Simulation summary

| compound | symmetry | functional | calculated bandgap energy [eV] |
|---|---|---|---|
| Cd2(OH)4·3H2O | C2 | HSE06 | 4.35 |